Computed values

Task: estimate the PBE+D3(BJ) result for α-Si3N4 [P31c].
Answer: electron effective mass 0.71 m_0
Measurements on Si3N4 (amorphous) find an electron mass of 0.5 m_e (film, approximate value).

Q: What does LDA give for Si2 Ti1 Zr1 [No. 47]?
A: The near-Fermi-level density of states (DOS, window half-width ≈ 0.2 eV) is 0.512 states/eV per atom and the Fermi-surface average of vF is 4.624 10⁵ m/s.